r2SCAN+rVV10 predicts that a surface Ru atom (bonded to 2 H and 9 Ru, and to N of the adsorbate; 0.1 Å above the adsorbate-free surface's top heavy atom; one of 2 alike) beside intact adsorbed Al(NMe2)3 on Ru(0001) surface with a monolayer of hydrogen adsorbed at fcc hollow sites (adsorbate coverage of 0.99 per nm²) (remark: a bond of the surface opens) has a minimum Ru–H bond length of 1.83 angstrom, a distance from Ru to its farthest bonded H neighbor of 1.87 angstrom, a shortest Ru–Ru bond of 2.66 angstrom, a max. Ru-Ru bond distance of 2.81 angstrom and a Ru–N bond length to the adsorbate of 2.53 angstrom.